Computed values

Formula, Space group, Method, K 3p orbital occupancy per atom, Occupied K 3p band centre relative to the VBM [eV], Te 5s orbital occupancy per atom, Occupied Te 5s band centre relative to the VBM [eV], Te 5p orbital occupancy per atom, Occupied Te 5p band centre relative to the VBM [eV]
tetragonal ordered KNaTe0.5S0.5, P4mm, r²SCAN+rVV10, 6.0, -13.69, 1.8, -9.22, 5.3, -0.76